First-principles data

| formula | system | functional | remark | electric quadrupole coupling constant C_Q of the O-17 nucleus [MHz] | EFG asymmetry parameter η |
|---|---|---|---|---|---|
| amorphous InGaZnO4 | O atom (bonded to 2 In and 1 Ga; 3.85 Å from the defect) at an O vacancy (charge +2; the missing O was bonded to 3 In and 1 Ga; nearest metals In at 2.1 Å, Ga at 2.3 Å, In at 2.5 Å, In at 3.0 Å and Ga at 3.3 Å) | DFT (r2SCAN) | such values missed their lab check; a learned potential made the glass; includes a lasting rearrangement of the glass | 3.98 | 0.32 |